substitutional Al_Hf defect at the (010) 180° domain wall of Pca2_1 HfO2, with the tetragonal pattern kept and the polar layers in register, at +1% biaxial strain across the polar axis, charge -1, defect at (0, 0, 0) of the non-polar parent's cell, one defect per 53 Å² of wall by HSE06 on r²SCAN+rVV10 geometries (remark: not checked against measurements; uncorrected for its images' field, which can attract the wall) => defect binding energy at the domain wall, where positive values favor binding 0.546 eV, absolute domain-to-domain energy difference of the defect 0.001 eV
Mg_Ga at the 180° (11-20) domain wall in wurtzite GaN, the armchair inversion boundary, charge -1, one defect per 114 Å² of wall by HSE06 on r²SCAN+rVV10 geometries (remark: not checked against measurements; uncorrected for its images' field, which can attract the wall) => defect binding energy at the domain wall, where positive values favor binding 0.026 eV, absolute domain-to-domain energy difference of the defect 0.000 eV
Mn_Al at the 180° (11-20) domain wall in wurtzite AlN, the armchair inversion boundary, charge -1, one defect per 107 Å² of wall by HSE06 on r²SCAN+rVV10 geometries (remark: not checked against measurements; uncorrected for its images' field, which can attract the wall) => defect binding energy at the domain wall, where positive values favor binding 0.020 eV, absolute domain-to-domain energy difference of the defect 0.000 eV
Si_Ga at the 180° (11-20) domain wall in wurtzite GaN, the armchair inversion boundary, charge +1, one defect per 114 Å² of wall by r²SCAN on r²SCAN+rVV10 geometries (remark: not checked against measurements; uncorrected for its images' field, which can attract the wall) => defect binding energy at the domain wall, where positive values favor binding 0.135 eV, absolute domain-to-domain energy difference of the defect 0.000 eV
substitutional La_Hf defect at the (010) 180° domain wall of Pca2_1 HfO2, with the tetragonal pattern kept and the polar layers in register, at -2% biaxial strain across the polar axis, charge -1, defect at (0, 0, 0) of the non-polar parent's cell, one defect per 52 Å² of wall by HSE06 on r²SCAN+rVV10 geometries (remark: not checked against measurements; the wall slides freely from some places; uncorrected for its images' field, which can attract the wall) => defect binding energy at the domain wall, where positive values favor binding 0.347 eV